Formula  Case  Method  Remark  Binding energy E_b of the carbon 1s level with respect to the vacuum level of the surface without adsorbates (calibrated to one measured line) [eV]
β-Si3N4(0001) with 6.0 OH and 6.0 NH per nm²  C atom (in C12H33HfN4; bonded to 3 H and N; C-N 1.48 Å) of reacted Hf(NEtMe)4 (turned into C12H33HfN4 (with H from the slab, on O)), coverage 0.67 per nm²  PBEsol ΔSCF on r²SCAN+rVV10 geometries  its lab check passed, but had no case like this; the surface is metastable, as it has a lower form; other products may be lower  291.58